orthorhombic CrB, neutral chromium on the boron site (Cr_B), 24-atom cell, Cr-rich
functional: MACE-MPA-0 (machine-learned potential)
formation energy E_f: 3.30 eV